Simulation summary

DFT (PBEsol) predicts that InCu7O4 (space group No. 10) has a volume of 13.7 Å³ per atom.
MACE-MPA-0 (machine-learned potential) gives tin sesquioxide (Sn2O3) (space group No. 14) a volume of 14.6 Å³ per atom.